E-phase TiNiSi by LDA -> density of states within about 0.4 eV of the Fermi level 0.554 states/eV per atom
B2 RhAl by PBEsol -> density of states within about 0.4 eV of the Fermi level 0.339 states/eV per atom
Hf4Fe3Ir (space group P4/mmm) by HSE06 -> density of states within about 0.4 eV of the Fermi level 0.503 states/eV per atom, spin polarisation near the Fermi level -2.48 %, largest spin moment on one atom 2.680 μB
YbNiPtAs2 (space group Cmme), 1:1 superlattice by HSEsol (remark: doubtful) -> density of states within about 0.4 eV of the Fermi level 0.329 states/eV per atom